formula, symmetry, functional, remark, result
CaLaIn4, "Imm2, #44", DFT-r2SCAN, -, longest Ca bond length in the first coordination shell 3.466 angstrom
Ge3C, "P-6m2, #187", WC, doubtful: it includes the strain energy of another functional's geometry, ΔH_f 0.6 eV atom⁻¹
CdHgZn2Se4, "Amm2, #38", DFT-PBEsol, -, "lowest q = 0 optical phonon frequency ν_opt (minus sign if imaginary) 24.66 1/cm; average κ_L at 300 K 2.817 W m-1 K-1; κ_l,avg (300 K, no isotope scattering) 2.852 W m-1 K-1"
Sc4AlGaN2, "P-6m2, #187", DFT (LDA), -, DOS near E_F (about ±0.2 eV) 0.564 states/eV per atom
ZrTaRu2, P4/mmm, DFT-r2SCAN, -, cell parameter a 3.153 angstrom; lattice constant c 6.645 angstrom; density 11.92 g/cm3; average nearest-neighbor distance 2.750 angstrom
Cu2HgSnTe4, "I-42m, #121", DFT-HSE06, -, calculated lowest direct band-gap energy E_dir 0.366 eV
Mo2NiSi2, "P4/mbm, #127", r2SCAN-L, -, DOS near E_F (about ±0.2 eV) 0.607 states/eV per atom
ZnScAlSSe3, "P1, #1", DFT-r2SCAN, doubtful, hole effective mass (harmonic mean over directions) 2.047 m_e